Calculated properties

compound, symmetry, system, method, result
HfPdIn, P-62m, "(10-10) surface, 6.6 Å film", r²SCAN+SOC, electronic DOS in a window of about ±0.2 eV centered on the Fermi energy 0.851 states/eV per atom
Al₄Ni₃Ru, "P4/mmm, tetragonal", "(110) surface plane, 10.4 Å film", HSE06, electronic DOS in a window of about ±0.2 eV centered on the Fermi energy 0.256 states/eV per atom
Zn₄IrY₅, "P4/mmm, tetragonal", "(110) surface plane, 9.9 Å film", HSE12, electronic DOS in a window of about ±0.2 eV centered on the Fermi energy 0.555 states/eV per atom
NiRh₃, "Pmmm, orthorhombic", "(110) surface plane, 6.5 Å film", HSE06, electronic DOS in a window of about ±0.2 eV centered on the Fermi energy 0.528 states/eV per atom; spin polarisation of the electronic states near the Fermi level -33.10 %; highest spin moment of any atom 1.465 μ_B
Cr₄Mo₃V₂, "P3̄m1, trigonal", "(101̄0) surface plane, 14.5 Å film", LDA, electronic DOS in a window of about ±0.2 eV centered on the Fermi energy 0.719 states/eV per atom
Sc3Sb2Te, -, "(010) film, about 12 Å thick ({110} on the underlying cubic axes), with Bi for the outermost Sb", r2SCAN, electronic DOS in a window of about ±0.2 eV centered on the Fermi energy 0.649 states/eV per atom
Cu₂YCaGe₂, "P3̄m1, trigonal", "(112̄0) surface plane, 6.3 Å film", WC, electronic DOS in a window of about ±0.2 eV centered on the Fermi energy 0.662 states/eV per atom
Cu₃AgCo₃, "R3m, rhombohedral", "(112̄0) surface plane, 6.4 Å film", PBEsol, electronic DOS in a window of about ±0.2 eV centered on the Fermi energy 0.732 states/eV per atom; highest spin moment of any atom 1.860 μ_B